Sc7Ni3P3S5 (Pmm2) by r2SCAN meta-GGA → ΔE_f -1.71 eV/atom